{"formula": "tetragonal WTiO4", "sg": "P-42_1m", "case": "neutral Va(W) center, 24-atom supercell, referenced to the pure elements", "xc": "optB88-vdW", "remark": "doubtful: it includes the strain energy of another functional's geometry", "formation energy [eV]": 1.15}
{"formula": "trigonal ordered WS1.5Te0.5", "sg": "P3m1", "case": "neutral Va(W) center (next to 6 S), 24-atom supercell, referenced to the pure elements", "xc": "SevenNet-l3i5 (machine-learned potential)", "remark": "doubtful: it includes the strain energy of another functional's geometry", "formation energy [eV]": 4.04}
{"formula": "orthorhombic MoB4", "sg": "Immm", "case": "neutral Va(B) center, boron-rich, 25 atoms/cell", "xc": "PBE", "formation energy [eV]": 2.56}
{"formula": "monoclinic ScGa2AlO6", "sg": "Cm", "case": "neutral Va(Ga) center (site 2 of 2), 30-atom supercell, referenced to the pure elements", "xc": "revPBE", "remark": "doubtful: it includes the strain energy of another functional's geometry", "formation energy [eV]": 8.13}
{"formula": "Hf3ZrO8", "sg": "Amm2", "case": "neutral Hf interstitial, 24-atom cell, from the pure elements", "xc": "SevenNet-l3i5 (machine-learned potential)", "formation energy [eV]": 4.90}
{"formula": "Al4P3As", "sg": "Amm2", "case": "neutral P-on-As antisite, under -1.2% of biaxial strain in the (001) plane, 32-atom cell, from the pure elements", "xc": "PBE+D3", "remark": "doubtful: it includes the strain energy of another functional's geometry", "formation energy [eV]": -0.51}
{"formula": "monoclinic Ga2AlN3", "sg": "Cm", "case": "neutral Cu(i) center, 36-atom supercell, referenced to the pure elements", "xc": "RPBE+D3", "remark": "doubtful: it includes the strain energy of another functional's geometry", "formation energy [eV]": 6.63}
{"formula": "Ge2Si5C", "sg": "Pm", "case": "neutral Si vacancy (site 3 of 5), 32-atom cell, from the pure elements", "xc": "PBE", "formation energy [eV]": 1.57}
{"formula": "orthorhombic CuBiSCl2", "sg": "Cmcm", "case": "neutral S(i) center, 30-atom supercell, referenced to the pure elements", "xc": "LDA", "formation energy [eV]": 1.03}
{"formula": "tetragonal Sr2Co2O5", "sg": "P4/mmm", "case": "neutral Va(Sr) center, 36-atom supercell, referenced to the pure elements", "xc": "SCAN", "remark": "doubtful: it includes the strain energy of another functional's geometry", "formation energy [eV]": 7.58}
{"formula": "AuCu3-type YIn3", "sg": "Pm-3m", "case": "neutral Va(Y) center, indium-rich, 32 atoms/cell", "xc": "PBE", "remark": "doubtful", "formation energy [eV]": 0.58}
{"formula": "trigonal WMo3S3Se5", "sg": "P3m1", "case": "neutral W(i) center, 36-atom supercell, referenced to the pure elements", "xc": "rev-vdW-DF2", "remark": "doubtful: it includes the strain energy of another functional's geometry", "formation energy [eV]": 4.67}
{"formula": "CuPt-ordered In2AsSb", "sg": "R3m", "case": "neutral As-on-Sb antisite, 28-atom cell, from the pure elements", "xc": "MACE-MPA-0 (machine-learned potential)", "formation energy [eV]": -0.29}
{"formula": "Na2LiSbO4", "sg": "P-6m2", "case": "neutral Li-on-Na antisite, under -1% of biaxial strain in the (0001) plane (on the ordered crystal's own axes), 32-atom cell, from the pure elements", "xc": "PBEsol", "formation energy [eV]": -0.34}
{"formula": "hexagonal VNbSe4", "sg": "P-6m2", "case": "neutral Va(Se) center (next to 3 V), 24-atom supercell, referenced to the pure elements", "xc": "MACE-MPA-0 (machine-learned potential)", "remark": "doubtful: it includes the strain energy of another functional's geometry", "formation energy [eV]": 1.57}
{"formula": "monoclinic Ta2Nb4AsP5", "sg": "Cm", "case": "neutral As(i) center, 36-atom supercell, referenced to the pure elements", "xc": "PBEsol", "remark": "doubtful", "formation energy [eV]": 4.30}